DFT results

YAu2Si2 (space group I4/mmm) by DFT (r2SCAN) → plasma frequency 4.94 eV, rms Fermi velocity 8.29 ×10⁵ m/s, resistivity times mean free path 17.6 ×10⁻¹⁶ Ω m², lowest plasma frequency 4.74 eV, highest plasma frequency 5.03 eV, resistivity times mean free path along best axis 16.4 ×10⁻¹⁶ Ω m²